Calculated properties

According to r2SCAN on HSE06 geometries, Si on Al's site next to Zr on Al's site in alpha-Al2O3 [R-3c] (charge -1, spin 1/2, about C1 symmetry, nucleus: Zr with 6 O at 2.10 to 2.23 Å, part of the defect and with the most spin) (remark: this charge is never the stable one) has a spin density integrated over the atom's Voronoi cell of 0.615 electrons.
According to HSE06-D3(BJ) on r2SCAN+rVV10 geometries, a bilayer of GaSe-type GaInS2 (S-Ga-In-S from the bottom) on GaSe-type GaInS2 (S-In-Ga-S from the bottom) in AbbA BccB stacking (sites lettered from the bottom, anions in capitals) (remark: not checked against measurements) has a potential step ΔV (upper minus lower vacuum) of 4.3 mV.
At the PBEsol level, Ruddlesden-Popper Ba4Zr3O10 ((001) film at +2% biaxial strain, space group Cmce, the ideal Ruddlesden-Popper cell's axes a ≤ b) (remark: the same calculation in PBEsol on the r2SCAN+rVV10 structure missed its lab check; its symmetry isn't settled) shows an a-axis high-frequency permittivity ε∞ of 4.72, an ε∞ (E ∥ b) of 4.72 and a c-axis electronic dielectric constant of 4.78.
According to TASK, a Si dangling bond (backed by two O and one Si) with B in place of the Si near the interface of SiO2 on Si(111) (depth in a-SiO2 = 1.4 Å, relative to interface 1) (remark: one site in one model; shallow levels aren't counted) has a charge state stable for all Fermi levels in the Si band gap of 0.00 e.
At the HSE06 on r2SCAN+rVV10 geometries level, polar orthorhombic (Pca21) ZrO2 with In on 6.25% of the cation sites and compensating vacancies on 1.56% of the O sites ((111) film at +2% biaxial strain, one quasi-random Zr30In2O63 cell, uniform polarization reversal through the tetragonal structure) (remark: not checked against measurements; probably an upper bound) shows a ferroelectric switching barrier of 20.5 meV per formula unit.
At the r2SCAN+rVV10 level, the band of the rock of CH2 bonded to Al and C (mixed with the Al-O stretch of OH bonded to Al and Hf; bend of OH bonded to Al and Hf; the higher in wavenumber of 2 such; one mode per cell) at the reacting site after the step O-H* + AlEt3 → O-AlEt2* + C2H6 on hydroxylated m-HfO2(-111) (2.3 terminal OH and 2.3 μ-OH per nm²) (1.3 nm² supercell) (remark: the product may have lower forms) shows a participation of the named motion in the band of 25 %.
At the RPBE//rev-vdW-DF2 level, WF6(a) → WF5(a) + F(a) on Si-terminated t-WSi2(112) predosed to a coverage of 7.2 H atoms/nm² (1.24 nm² surface supercell) (remark: the layer rearranges into a higher form than its reference, and a lower one may exist; only an estimate, as no saddle converged; the reactant is unbound in this method, so this means little) shows a reaction barrier measured from the adsorbed reactant of 0.46 eV.
At the r2SCAN-D4/SMD//B3LYP-D4 level, the conversion of HF and SiF3(AsH2) to SiF4 and AsH3 in an aqueous medium (solutes in molecular (undissociated) form, 1 M in pure water, implicit solvation only) (remark: checked against only a few measurements; the continuum hydrates HF too weakly) shows a free-energy change ΔG from reactants to products at 25 °C of -97.6 kJ/mol.
At the PBEsol on HSE06 geometries level, a lanthanum–nitrogen defect pair (La_Hf–N_O) in ordered Hf0.5Zr0.5O2 [Pc] (polar orthorhombic phase, Hf and Zr in alternate (001) planes, charge +1, spin 1/2, on the O site with 2 Hf and 2 Zr at a mean 2.19 Å, about C1 symmetry, nucleus: O with 2 Zr at 2.15 to 2.36 Å and 2 Hf at 2.18 to 2.33 Å, 2.57 Å from the atom with the most spin) (remark: this charge is never the stable one) shows a ¹⁷O Fermi contact term of -11.2 MHz, an anisotropic part b of the ¹⁷O hyperfine interaction (A∥ = a_iso + 2b) of -7.67 MHz, a ¹⁷O CQ of -0.68 MHz and a spin density integrated over the atom's Voronoi cell of 0.048 electrons.
According to PBE0-D3(BJ) on r2SCAN+rVV10 geometries, the reaction Si-O + NH3 → Si-NH2 + H-O of one molecule with one Si-O bond in densified SiO2 glass (average of 3 typical bonds) (remark: the same calculation in r2SCAN+rVV10 missed its lab check on reaction energies; the glass is a bond-switching model; at some sites the attacked bond doesn't fully break) has a net reaction energy E_rxn (reference: molecule in vacuum and empty glass matrix, negative values favorable) of 1.37 eV.
According to HSE06-D3(BJ)//r2SCAN+rVV10, the etch step (*Si)(*SiH)2Si• + XeF2(g) → (*Si)(*SiH)2SiF + XeF(g) (the dangling bond taking F from XeF2) on slab of Si(110) whose top-layer atoms are each capped with one H (1.25 nm² supercell) (remark: this method missed its lab check on barriers; a barrierless path may exist; semilocal DFT tends to lower or remove radicals' barriers) has an intrinsic activation barrier (referenced to the adsorbed reactants) of 0.11 eV and a barrier height relative to the separated reactants of -0.21 eV.
According to PBE0-D3(BJ) on r2SCAN+rVV10 geometries, one N2 molecule in vitreous Y2Si2O7 (at one cell's bottleneck, in a ring of 2 Y, 3 Si and 5 O atoms, centred 1.74 Å from the nearest atom of the undisturbed glass, closest contact N to O 2.35 Å) (remark: not checked against measurements; a learned potential made the glass; bonds of the glass change; a lower path may be missing) has an energy barrier for permeation from the gas phase to the highest saddle point on the most favourable path through the glass of 3.86 eV and a diffusion barrier (highest point on the lowest-barrier path through the glass, relative to the lowest-energy site) of 3.59 eV.
At the r2SCAN+rVV10//rev-vdW-DF2 level, the reaction Si2H6* → 2 SiH3* on Rh(111) precovered with 2.5 Me-amd per nm² (1.57 nm² cell, Me-amd: N,N'-dimethylacetamidinate) (remark: the same calculation in rev-vdW-DF2 missed its lab check on clean surfaces' barriers; the path may rise further; only an estimate, as no saddle converged; the slab's lower magnetic state isn't used; further bonds break past the saddle) shows a transition-state level on the energy profile, with the gas-phase reactant as zero of -0.27 eV.
At the r2SCAN level, the Mn_Ir–Mn_Ir defect pair in Ir [Fm-3m] (108-site supercell, 3.82 Å apart on lattice sites 3.85 Å apart, 4 shared host neighbours, parallel moments) shows a V_rel(pair) − ΣV_rel(isolated defects) of 0.0 Å³, a maximum host-atom displacement of 0.01 Å, a Bader charge on Mn of 0.99 e, a shortest Mn-Ir interatomic distance of 2.71 Å and a displacement of Mn from the ideal lattice site of 0.01 Å.
According to transition-state theory with Eckart tunneling on ωB97M-V//ωB97X-D3(BJ), the ligand redistribution CrO2Cl2(g) + SiH2I2(g) → CrO2ClI(g) + SiH2ClI(g) (remark: not checked against measurements) has a base-10 logarithm of the high-pressure-limit probability of reaction per collision at 100 °C of -20.4, a base-10 logarithm of the high-pressure-limit probability of reaction per collision at 200 °C of -17.3, a base-10 logarithm of the high-pressure-limit probability of reaction per collision at 300 °C of -15.3 and a base-10 logarithm of the high-pressure-limit probability of reaction per collision at 400 °C of -13.9.
According to PBEsol on r2SCAN geometries, migration of the beryllium interstitial in Mo3Si [Pm-3n] (remark: not checked against measurements) has a migration barrier in all three dimensions of 0.09 eV and a solution energy at the highest saddle point, relative to bulk Be of 4.60 eV.
At the G0W0@ωB97X-D3(BJ)//ωB97X-D3(BJ) level, gaseous POI2 (name: diiodooxophosphorus) (remark: not checked against measurements) shows a binding energy of occupied level 13 counted down from the HOMO, degenerate levels counted once of 14.3 eV, a binding energy of occupied level 14 counted down from the HOMO, degenerate levels counted once of 14.5 eV, a binding energy of occupied level 15 counted down from the HOMO, degenerate levels counted once of 17.7 eV, a binding energy of occupied level 16 counted down from the HOMO, degenerate levels counted once of 18.2 eV, a binding energy of occupied level 17 counted down from the HOMO, degenerate levels counted once of 21.8 eV and a binding energy of occupied level 18 counted down from the HOMO, degenerate levels counted once of 22.8 eV.
At the r2SCAN level, a suspended (111)-oriented film, 1.53 nm in thickness, of ScAl2 [Fd-3m] (slab of 13 atomic layers cleaved to leave Al 1.64 Å above the underlying Sc plane on each face) shows a relaxed d_1,2 (top layer = 1) of 1.452 Å, a relaxed d_2,3 (top layer = 1) of 0.691 Å and a relaxed d_3,4 (top layer = 1) of 0.612 Å.
At the CCSD(T)//ωB97X-D3(BJ) level, the gas-phase reaction e + ReOF4 → ReF4 + O⁺ + 2e (remark: not checked against measurements; a large triples correction) shows a thermochemical reaction threshold ΔE(0 K) of 19.78 eV.
According to r2SCAN, a near-interface O vacancy complexed with 2 H atoms at Al2O3/cation-terminated In0.5Ga0.5As(001) (0.1 Å into the In0.5Ga0.5As from interface 1, its upper cation-terminated (001) face against Al2O3) (remark: one site in one model; one charge is only metastable; the same calculation in HSE06 missed its lab check) has an Et − Ev (+2/+1), In0.5Ga0.5As of 0.54 eV and an Et − Ev (+1/0), In0.5Ga0.5As of -0.18 eV.
At the PBEsol on HSE06 geometries level, a boron–chlorine defect pair (B_Si–Cl_C) in 4H-SiC [P63mc] (4H polytype, charge -1, spin 1/2, on the hexagonal site of C and the quasi-cubic site of Si, about C1 symmetry, nucleus: Si with 3 C at 1.83 to 1.84 Å and 1 Cl at 2.44 Å, with the most spin) (remark: the isotropic part lacks core polarization) shows an isotropic ²⁹Si hyperfine parameter A_iso of -96.5 MHz and a ²⁹Si anisotropic hyperfine parameter b (with A∥ = a + 2b) of -34.7 MHz.
At the r2SCAN level, an additional atom of palladium in CoSi2 [Fm-3m] (on a Co site, having kicked out the Co atom) shows an off-site displacement of Pd relative to the nearest Co site of the defect-free lattice of 0.03 Å.
According to G0W0@ωB97X-D3(BJ)//ωB97X-D3(BJ), gaseous Cr(CO)2 (name: dicarbonylchromium) (remark: not checked against measurements; spin-contaminated) has a binding energy of occupied level 13 counted down from the HOMO, degenerate levels counted once of 16.9 eV, a binding energy of occupied level 14 counted down from the HOMO, degenerate levels counted once of 17.4 eV, a binding energy of occupied level 15 counted down from the HOMO, degenerate levels counted once of 17.8 eV, a binding energy of occupied level 16 counted down from the HOMO, degenerate levels counted once of 19.7 eV, a binding energy of occupied level 17 counted down from the HOMO, degenerate levels counted once of 32.9 eV and a binding energy of occupied level 18 counted down from the HOMO, degenerate levels counted once of 35.7 eV.
According to r2SCAN, an O atom (bonded to 2 In and 1 Ga at 1.87 to 2.12 Å) in amorphous indium-gallium oxide (1:1 In:Ga) (defect-free, melt-quenched sample 8) (remark: such values missed their lab check; a learned potential made the glass) has a ¹⁷O NMR quadrupolar coupling parameter C_Q of 6.29 MHz and a quadrupolar asymmetry parameter ηQ of 0.35.